Simulation summary

OsCl4 (Cmmm) (biaxially strained by +2% in the (001) plane) was studied in HSE06+D3, where its longest Cl–neighbour distance in the first coordination sphere equals 2.376 Å and its strain along the (001) plane normal equals -0.154 %.